crystal	system	theory	remark	result
polar orthorhombic (Pca21) ZrO2 with Sc on 3.12% of the cation sites and Nb on 3.12% of the cation sites	stress-free, one quasi-random Zr30ScNbO64 cell, uniform polarization reversal through the tetragonal structure	DFT-r2SCAN	not checked against measurements	energy barrier for polarization reversal 38.8 meV per formula unit; total energy change on polarization reversal with the dopant configuration frozen -0.3 meV per formula unit; switched charge density along c divided by two (P_s) 51.6 μC cm⁻²
polar orthorhombic Hf0.5Zr0.5O2 (space group Pca2_1) with 12.5% of the cations replaced by In and 12.5% by Nb	stress-free, single Hf12Zr12In4Nb4O64 special quasirandom structure, collective polarization reversal through the nonpolar tetragonal intermediate	HSE06 on r2SCAN+rVV10 geometries	not checked against measurements	energy barrier for polarization reversal 43.5 meV per formula unit
polar o-phase of Hf0.5Zr0.5O2 (Pca2₁)	(001) film, -3% biaxial strain, Hf16Zr16O64 SQS cell, homogeneous polarization switching via Pbcm with O crossing the cation planes	DFT-r2SCAN	not checked against measurements	energy barrier for polarization reversal 118.2 meV per formula unit; switched charge density along c divided by two (P_s) 65.7 μC cm⁻²
polar o-phase of HfO2 (Pca2₁)	(111) orientation, -2% biaxial strain, uniform P reversal, SA pathway (O across the cation planes) via Pbcm	HSE06 on r2SCAN+rVV10 geometries	not checked against measurements	energy barrier for polarization reversal 179.3 meV per formula unit
columnar-ordered La-substituted wurtzite AlN (La on 16.7% of cation sites, filled columns parallel to the c axis)	mechanically free, Al40La8N48 cell, homogeneous polarity inversion along the layered hexagonal pathway	DFT-r2SCAN	not checked against measurements	energy barrier for polarization reversal 357.3 meV per formula unit; total energy change on polarization reversal with the dopant configuration frozen -0.1 meV per formula unit; switched charge density along c divided by two (P_s) 120.4 μC cm⁻²
polar orthorhombic (Pca21) HfO2 with Si on 6.25% of the cation sites	(111) film at 0% biaxial strain, one quasi-random Hf30Si2O64 cell, uniform polarization reversal through the tetragonal structure	DFT-r2SCAN	not checked against measurements; the tetragonal structure is distorted	energy barrier for polarization reversal 24.3 meV per formula unit; total energy change on polarization reversal with the dopant configuration frozen 14.6 meV per formula unit; switched charge density along c divided by two (P_s) 38.2 μC cm⁻²
wurtzite AlN with Ge on 12.5% of the cation sites and compensating vacancies on 4.17% of the cation sites	stress-free, one quasi-random Al40Ge6N48 cell, uniform polarization reversal through the layered hexagonal structure	r2SCAN+rVV10	not checked against measurements	energy barrier for polarization reversal 226.5 meV per formula unit; total energy change on polarization reversal with the dopant configuration frozen 9.8 meV per formula unit; switched charge density along c divided by two (P_s) 135.0 μC cm⁻²
Pca2₁ Hf0.5Zr0.5O2 with 9.38% Ni on cation sites, compensated by vacancies on 4.69% of O sites	stress-free, single Zr15Hf14Ni3O61 special quasirandom structure, collective polarization reversal through the nonpolar tetragonal intermediate	DFT-PBEsol	not checked against measurements	energy barrier for polarization reversal 36.4 meV per formula unit; total energy change on polarization reversal with the dopant configuration frozen 23.7 meV per formula unit
polar orthorhombic Hf0.5Zr0.5O2 (Pca2₁) with N on 3.12% of anion sites, charge-compensated by vacancies on 1.56% of O sites	σ = 0, Hf16Zr16O61N2 SQS (one configuration), homogeneous P reversal through Pbcm, O anions traversing the metal planes	HSE06 on r2SCAN+rVV10 geometries	not checked against measurements	energy barrier for polarization reversal 192.0 meV per formula unit
Pca2₁ ZrO2 with 6.25% Sc on cation sites, compensated by vacancies on 1.56% of O sites	biaxially strained (+1%) (001) film, single Zr30Sc2O63 SQS, coherent polarization reversal through the tetragonal structure	HSE06 on r2SCAN+rVV10 geometries	not checked against measurements	energy barrier for polarization reversal 33.2 meV per formula unit
polar orthorhombic (Pca21) HfO2 with Si on 6.25% of the cation sites	stress-free, one quasi-random Hf30Si2O64 cell, uniform polarization reversal with the polar and spacer layers swapping roles	DFT (LDA)	not checked against measurements	energy barrier for polarization reversal 69.3 meV per formula unit; total energy change on polarization reversal with the dopant configuration frozen 0.0 meV per formula unit; switched charge density along c divided by two (P_s) 45.4 μC cm⁻²
wurtzite AlN with Ca on 16.7% of the cation sites and Hf on 16.7% of the cation sites	stress-free, one quasi-random Al32Ca8Hf8N48 cell, uniform polarization reversal through the layered hexagonal structure	DFT (LDA)	not checked against measurements	energy barrier for polarization reversal 116.7 meV per formula unit; total energy change on polarization reversal with the dopant configuration frozen -16.2 meV per formula unit; switched charge density along c divided by two (P_s) 112.1 μC cm⁻²
polar orthorhombic (Pca21) Hf0.5Zr0.5O2 with Gd on 6.25% of the cation sites and compensating vacancies on 1.56% of the O sites	(001) film at +1% biaxial strain, one quasi-random Hf15Zr15Gd2O63 cell, uniform polarization reversal with oxygen crossing the cation planes, through Pbcm	DFT-r2SCAN	not checked against measurements	energy barrier for polarization reversal 161.4 meV per formula unit; total energy change on polarization reversal with the dopant configuration frozen 4.7 meV per formula unit; switched charge density along c divided by two (P_s) 69.0 μC cm⁻²
polar orthorhombic (Pca21) Hf0.5Zr0.5O2 with Ca on 3.12% of the cation sites and compensating vacancies on 1.56% of the O sites	(001) film at -2% biaxial strain, one quasi-random Zr16Hf15CaO63 cell, uniform polarization reversal with oxygen crossing the cation planes, through Pbcm	r2SCAN+rVV10	not checked against measurements	energy barrier for polarization reversal 133.2 meV per formula unit; total energy change on polarization reversal with the dopant configuration frozen 0.9 meV per formula unit; switched charge density along c divided by two (P_s) 64.9 μC cm⁻²
wz-GaN:Zn,Hf with 16.7% Zn and 16.7% Hf as percentages of all cation sites	fully relaxed, one Ga32Zn8Hf8N48 SQS, uniform switching through the layered hexagonal (P6_3/mmc) structure	DFT-r2SCAN	not checked against measurements	energy barrier for polarization reversal 290.1 meV per formula unit; total energy change on polarization reversal with the dopant configuration frozen -3.6 meV per formula unit; switched charge density along c divided by two (P_s) 122.9 μC cm⁻²
polar orthorhombic (Pca21) HfO2 with Gd on 3.12% of the cation sites and Ta on 3.12% of the cation sites	stress-free, one quasi-random Hf30GdTaO64 cell, uniform polarization reversal through the tetragonal structure	DFT-PBEsol	not checked against measurements	energy barrier for polarization reversal 72.2 meV per formula unit; total energy change on polarization reversal with the dopant configuration frozen -1.9 meV per formula unit; switched charge density along c divided by two (P_s) 54.0 μC cm⁻²
Pca2₁ HfO2 with 6.25% Mn on cation sites, compensated by vacancies on 3.12% of O sites	stress-free, single Hf30Mn2O62 special quasirandom structure, collective polarization reversal through the nonpolar tetragonal intermediate	DFT-PBEsol	not checked against measurements	energy barrier for polarization reversal 56.4 meV per formula unit; total energy change on polarization reversal with the dopant configuration frozen 21.0 meV per formula unit; switched charge density along c divided by two (P_s) 46.8 μC cm⁻²
Lu-doped wurtzite GaN with Lu on 16.7% of cation sites	(0001)-oriented film at +1% biaxial strain, single Ga40Lu8N48 special quasirandom structure, lowest unconstrained polarization-switching path found for 48 formula units	DFT-r2SCAN	not checked against measurements	energy barrier for polarization reversal 90.4 meV per formula unit
polar orthorhombic (Pca21) ZrO2 with Gd on 6.25% of the cation sites and F on 3.12% of the anion sites	stress-free, one quasi-random Zr30Gd2O62F2 cell, uniform polarization reversal through the tetragonal structure	HSE06 on r2SCAN+rVV10 geometries	not checked against measurements	energy barrier for polarization reversal 37.2 meV per formula unit
Er-doped wurtzite GaN with Er on 33.3% of cation sites	fully relaxed, one Ga32Er16N48 SQS, uniform switching through the layered hexagonal (P6_3/mmc) structure	DFT-PBEsol	not checked against measurements	energy barrier for polarization reversal 227.2 meV per formula unit; total energy change on polarization reversal with the dopant configuration frozen 1.1 meV per formula unit; switched charge density along c divided by two (P_s) 108.6 μC cm⁻²
Pca2₁ ZrO2 with 6.25% Y on cation sites, compensated by vacancies on 1.56% of O sites	(001) film, -1% biaxial strain, Zr30Y2O63 SQS cell, homogeneous polarization switching via Pbcm with O crossing the cation planes	DFT (LDA)	not checked against measurements	energy barrier for polarization reversal 136.1 meV per formula unit; total energy change on polarization reversal with the dopant configuration frozen 2.0 meV per formula unit; switched charge density along c divided by two (P_s) 67.3 μC cm⁻²
polar orthorhombic Hf0.5Zr0.5O2 whose cation sites are 6.25% La and 6.25% Y, with 3.12% of the O sites vacant to compensate	zero stress, single Hf14Zr14La2Y2O62 SQS, lowest-energy unconstrained switching path found, 32 f.u. reversed	HSE06 on r2SCAN+rVV10 geometries	not checked against measurements; the saddle is unconfirmed	energy barrier for polarization reversal 70.2 meV per formula unit
Pca2₁ Hf0.5Zr0.5O2 with 6.25% La on cation sites, compensated by vacancies on 1.56% of O sites	(001) film, -2% biaxial strain, Hf15Zr15La2O63 SQS cell, homogeneous polarization switching via Pbcm with O crossing the cation planes	DFT-r2SCAN	not checked against measurements	energy barrier for polarization reversal 136.1 meV per formula unit; total energy change on polarization reversal with the dopant configuration frozen 4.7 meV per formula unit; switched charge density along c divided by two (P_s) 65.0 μC cm⁻²
Pca2₁ HfO2 with 12.5% Bi on cation sites, compensated by vacancies on 3.12% of O sites	zero stress, single Hf28Bi4O62 SQS, lowest-energy unconstrained switching path found, 32 f.u. reversed	DFT (LDA)	not checked against measurements	energy barrier for polarization reversal 26.4 meV per formula unit